DFT-r2SCAN gives Cr at the Σ9 (114)[1-10] symmetric tilt grain boundary in bcc Mo (substituting for Mo 1.9 Å from the boundary plane, one solute atom per 0.84 nm²) (remark: this method missed its lab check) a segregation energy from a substitutional site in bulk Mo (negative if bound) of -0.05 eV.
DFT-r2SCAN predicts that Ag at the Mo(110)/Ru(0001) coincidence interface (on the Mo site 1.2 Å from the interface, 1 solute atom per 1.05 nm², 15:16 surface cell match, 24.7° rotation, Ru strained by 3% and 0.9%) (remark: not checked against measurements; an idealized interface, with no sites tried inside the Ru) has a segregation energy from a substitutional site in bulk Mo (negative if bound) of -0.48 eV.
RPBE predicts that Sb at the coincidence interface of Mo(110) with Ti-terminated TiN(111) (one solute atom per 0.98 nm², matched at 14:13 surface cells, rotated by 0.8°, TiN strained by 0.2% and -2.7%) (remark: not checked against measurements; an idealized interface, with no sites tried inside the TiN) has a segregation energy from a substitutional site in bulk Mo (negative if bound) (most stable site) of -0.90 eV.
DFT-r2SCAN gives interfacial Ni at coincident Mo(110)/3C-SiC(111) (Si-terminated) (on the highest-compression Mo site, 1 solute per 0.84 nm², 6:5 surface-cell ratio, 19.5° in-plane rotation, SiC under 2.3% and 0.2% strain) (remark: not checked against measurements; an idealized interface, with no sites tried inside the SiC) a segregation energy from a substitutional site in bulk Mo (negative if bound) of -0.33 eV.